First-principles data

SevenNet-0 (machine-learned potential) gives CeAg2Ga (Fm-3m, No. 225) a cell volume per atom of 21.5 Å^3/atom.